r2SCAN meta-GGA run on TaNb2W2V (Cmmm, no. 65) finished: EPC constant λ = 0.719, mean free path of electrons at 300 K = 5.116 nm
r2SCAN meta-GGA run on Sr2CdAu (Amm2, no. 38) finished: EPC constant λ = 0.331, mean free path of electrons at 300 K = 8.363 nm